Simulation summary

r²SCAN predicts that Ge$_2$LaRh (space group No. 71) has a Bader volume averaged over La sites of 21.3 Å³, a Bader volume averaged over Rh sites of 20.3 Å³ and a Bader volume averaged over Ge sites of 20.2 Å³.
r²SCAN predicts that InScZn$_2$ (space group No. 38) has a Bader volume averaged over Sc sites of 12.2 Å³, a Bader volume averaged over Zn sites of 18.6 Å³ and a Bader volume averaged over In sites of 24.2 Å³.
r²SCAN gives Cr$_5$Se$_4$Te$_4$ (space group No. 12) a Bader volume averaged over Cr sites of 11.5 Å³, a Bader volume averaged over Te sites of 33.7 Å³ and a Bader volume averaged over Se sites of 27.9 Å³.
r²SCAN+rVV10 predicts that K$_2$Se$_6$Y$_2$Zr (space group No. 12) has a Bader volume averaged over K sites of 21.9 Å³, a Bader volume averaged over Y sites of 15.0 Å³, a Bader volume averaged over Zr sites of 13.6 Å³ and a Bader volume averaged over Se sites of 38.7 Å³.